{"compound": "NbWS4", "space_group": "#187", "system": "neutral S monovacancy (next to 3 Nb), periodic cell with 24 atoms", "method": "GFN1-xTB (tight binding)", "near-Fermi-level density of states (DOS, window half-width ≈ 0.4 eV) [states/eV per atom]": 0.434}
{"compound": "PtIn2", "space_group": "#225", "system": "Mg atom occupying an In lattice site, 25% Mg doping", "method": "WC", "near-Fermi-level density of states (DOS, window half-width ≈ 0.4 eV) [states/eV per atom]": 0.402}
{"compound": "LiAg2Ga", "space_group": "#225", "system": "neutral antisite Li on the Ga sublattice, periodic cell with 32 atoms", "method": "PW91", "near-Fermi-level density of states (DOS, window half-width ≈ 0.4 eV) [states/eV per atom]": 0.269}
{"compound": "Si5CGe4", "space_group": "#119", "system": "Ga atom occupying a Si lattice site (site 3 of 3), 20% Ga doping", "method": "RPBE", "remark": "doubtful", "near-Fermi-level density of states (DOS, window half-width ≈ 0.4 eV) [states/eV per atom]": 0.171}
{"compound": "CoNiSi4", "space_group": "R-3m", "system": "neutral Si-on-Ni antisite, 24-atom cell", "method": "revTPSS", "near-Fermi-level density of states (DOS, window half-width ≈ 0.4 eV) [states/eV per atom]": 0.262}
{"compound": "IrPtSi2", "space_group": "#31", "system": "(100) face, film thickness 5.3 Å", "method": "r2SCAN+rVV10", "near-Fermi-level density of states (DOS, window half-width ≈ 0.4 eV) [states/eV per atom]": 0.399}
{"compound": "delafossite PdCoO2", "space_group": "#166", "system": "Cu atom occupying a Pd lattice site, 25% Cu doping", "method": "LAK", "near-Fermi-level density of states (DOS, window half-width ≈ 0.4 eV) [states/eV per atom]": 0.185}
{"compound": "BiSi3", "space_group": "#229", "method": "revPBE", "near-Fermi-level density of states (DOS, window half-width ≈ 0.4 eV) [states/eV per atom]": 0.489}
{"compound": "Nb4InC3", "space_group": "P63/mmc", "system": "Zn substituting for In, 25% Zn", "method": "PBEsol", "near-Fermi-level density of states (DOS, window half-width ≈ 0.4 eV) [states/eV per atom]": 0.283}
{"compound": "IrPtNi2Si4", "space_group": "#6", "method": "PBE", "near-Fermi-level density of states (DOS, window half-width ≈ 0.4 eV) [states/eV per atom]": 0.296}
{"compound": "Sn4Ge5Si5", "space_group": "#1", "system": "neutral Li interstitial defect, periodic cell with 28 atoms", "method": "r2SCAN", "remark": "doubtful", "near-Fermi-level density of states (DOS, window half-width ≈ 0.4 eV) [states/eV per atom]": 0.160}
{"compound": "B2NAs", "space_group": "#12", "method": "r2SCAN", "near-Fermi-level density of states (DOS, window half-width ≈ 0.4 eV) [states/eV per atom]": 0.130}
{"compound": "HfSnTeS3", "space_group": "Pm", "method": "LAK", "near-Fermi-level density of states (DOS, window half-width ≈ 0.4 eV) [states/eV per atom]": 0.158}
{"compound": "Ni6In2BiSb", "space_group": "#3", "system": "neutral In monovacancy (site 1 of 2), periodic cell with 30 atoms", "method": "PBEsol", "near-Fermi-level density of states (DOS, window half-width ≈ 0.4 eV) [states/eV per atom]": 0.683}
{"compound": "Ta4MnS8", "space_group": "#194", "system": "neutral Ta monovacancy (site 2 of 2), periodic cell with 26 atoms", "method": "PBE", "remark": "doubtful", "near-Fermi-level density of states (DOS, window half-width ≈ 0.4 eV) [states/eV per atom]": 0.413, "spin polarisation near the Fermi level [%]": 24.69}
{"compound": "Au3Cu", "space_group": "P4/mmm", "system": "Co substituting for Cu, 1 in 8", "method": "LDA", "near-Fermi-level density of states (DOS, window half-width ≈ 0.4 eV) [states/eV per atom]": 0.380, "spin polarisation near the Fermi level [%]": -26.17, "total spin moment ms of the cell [μ_B]": 1.494, "maximum local spin moment [μ_B]": 1.512}
{"compound": "TiNbSi4", "space_group": "Amm2", "system": "Ge substituting for Si (site 4 of 4), 25% Ge", "method": "PBEsol", "near-Fermi-level density of states (DOS, window half-width ≈ 0.4 eV) [states/eV per atom]": 0.424}
{"compound": "ZrTiN", "space_group": "#31", "system": "neutral Ti monovacancy, periodic cell with 24 atoms", "method": "LDA", "near-Fermi-level density of states (DOS, window half-width ≈ 0.4 eV) [states/eV per atom]": 0.654}
{"compound": "TiVSi4", "space_group": "F222", "method": "r2SCAN+rVV10", "near-Fermi-level density of states (DOS, window half-width ≈ 0.4 eV) [states/eV per atom]": 0.326}
{"compound": "rock-salt VC", "space_group": "#225", "system": "neutral C monovacancy, periodic cell with 32 atoms", "method": "PBE", "near-Fermi-level density of states (DOS, window half-width ≈ 0.4 eV) [states/eV per atom]": 0.520}
{"compound": "C15 ZrMo2", "space_group": "Fd-3m", "system": "neutral Mo-on-Zr antisite, 24-atom cell", "method": "rSCAN", "near-Fermi-level density of states (DOS, window half-width ≈ 0.4 eV) [states/eV per atom]": 0.623}
{"compound": "Hf4TiC2N3", "space_group": "#8", "system": "Bi atom occupying a Hf lattice site (site 2 of 4), 1 out of 12", "method": "PBE", "near-Fermi-level density of states (DOS, window half-width ≈ 0.4 eV) [states/eV per atom]": 0.272}
{"compound": "B2 CoFe", "space_group": "Pm-3m", "system": "neutral Co-on-Fe antisite, 32-atom cell", "method": "PBE", "near-Fermi-level density of states (DOS, window half-width ≈ 0.4 eV) [states/eV per atom]": 0.704, "spin polarisation near the Fermi level [%]": -56.85, "total spin moment ms of the cell [μ_B]": 72.16, "maximum local spin moment [μ_B]": 2.839}
{"compound": "ordered TiSeS0.5Te0.5", "space_group": "#156", "method": "LDA (VWN)", "near-Fermi-level density of states (DOS, window half-width ≈ 0.4 eV) [states/eV per atom]": 0.647}